Within rVV10, the (100) surface of NpNi2Ge2 (space group I4/mmm) (4.0 Å film) (remark: not the ground state) is found to have a surface energy per unit area of 1.35 J/m².